Computed values

W(CH<sub>3</sub>)<sub>3</sub>(ads) → W(CH<sub>3</sub>)<sub>2</sub>(ads) + CH<sub>3</sub>(ads) on Si-terminated t-WSi<sub>2</sub>(112)
functional: RPBE//rev-vdW-DF2
remark: this method puts whole depositions too far uphill
Δ<sub>r</sub>E for separately adsorbed species: -2.08 eV

the reaction Ni(PF3)3* → Ni(PF3)2* + PF3* on Ni/Si-terminated NiSi(111)
functional: rev-vdW-DF2
remark: this method puts whole depositions too far uphill
Δ<sub>r</sub>E for separately adsorbed species: -0.60 eV